First-principles data

Au10Ga2Bi (P-1, No. 2); DFT (r2SCAN); average Bader charge of Au -0.22 e; average Bader charge of Ga 0.75 e; average Bader charge of Bi 0.69 e
Sc2Pt3Al9 (C2/c, No. 15); DFT (r2SCAN); average Bader charge of Sc 1.39 e; average Bader charge of Pt -4.83 e; average Bader charge of Al 1.30 e
zircon-type LuPO4; DFT (r2SCAN); average Bader charge of Lu 2.31 e; average Bader charge of P 3.89 e; average Bader charge of O -1.55 e
C9H7ClN2S2 (P21, No. 4); r2SCAN+rVV10; average Bader charge of C 0.19 e; average Bader charge of H 0.07 e; average Bader charge of N -1.29 e; average Bader charge of S 0.29 e; average Bader charge of Cl -0.20 e
khoharite (Mg3Fe2Si3O12); r2SCAN+U; average Bader charge of Mg 1.79 e; average Bader charge of Fe 2.00 e; average Bader charge of Si 3.30 e; average Bader charge of O -1.61 e
Dy6FeTe2 (P-62m, No. 189); r2SCAN+rVV10; average Bader charge of Dy 0.93 e; average Bader charge of Fe -2.23 e; average Bader charge of Te -1.69 e
NpIn7 (Fm-3m, No. 225); DFT (r2SCAN); average Bader charge of Np 1.09 e; average Bader charge of In -0.16 e
Ba2Ag5Al4Ge (Amm2, No. 38); DFT (r2SCAN); average Bader charge of Ba 1.26 e; average Bader charge of Ag -1.12 e; average Bader charge of Al 1.06 e; average Bader charge of Ge -1.18 e
BaMg4In8 (I4/mmm, No. 139); DFT (r2SCAN); average Bader charge of Ba 1.18 e; average Bader charge of Mg 1.41 e; average Bader charge of In -0.85 e
FeNbTe3 (P21/m); r2SCAN+rVV10; average Bader charge of Fe 0.38 e; average Bader charge of Nb 1.24 e; average Bader charge of Te -0.54 e
Sc5Pd2In4 (Pbam, No. 55); DFT (r2SCAN); average Bader charge of Sc 1.46 e; average Bader charge of Pd -1.65 e; average Bader charge of In -1.00 e
BaMg2Pd3 (P6/mmm, No. 191); DFT (r2SCAN); average Bader charge of Ba 1.19 e; average Bader charge of Mg 1.48 e; average Bader charge of Pd -1.38 e
RbLiPuTe3 (Cmcm, No. 63); r2SCAN+rVV10; average Bader charge of Rb 0.80 e; average Bader charge of Li 0.86 e; average Bader charge of Pu 1.63 e; average Bader charge of Te -1.10 e
La2GaAl3 (Pmm2, No. 25); DFT (r2SCAN); average Bader charge of La 1.41 e; average Bader charge of Ga -1.96 e; average Bader charge of Al -0.29 e
Ge2O3F2 (P-1, No. 2); DFT (r2SCAN); average Bader charge of Ge 2.63 e; average Bader charge of O -1.26 e; average Bader charge of F -0.74 e
LaYRh4Si4 (P4/mmm, No. 123); DFT (r2SCAN); average Bader charge of La 1.55 e; average Bader charge of Y 1.78 e; average Bader charge of Rh -1.03 e; average Bader charge of Si 0.20 e